Simulation summary

HSE06 with spin-orbit coupling predicts that GaSb has an offset of the lowest direct bandgap above the fundamental bandgap (HSE06 hybrid functional with spin–orbit interaction) of 0.00 eV and a HSE06 band gap reduction due to spin-orbit coupling of 0.24 eV.
HSE06 with spin-orbit coupling predicts that ordered Hg0.4Cd0.4Zn0.2Se (I-4m2) has an offset of the lowest direct bandgap above the fundamental bandgap (HSE06 hybrid functional with spin–orbit interaction) of 0.00 eV and a HSE06 band gap reduction due to spin-orbit coupling of 0.12 eV.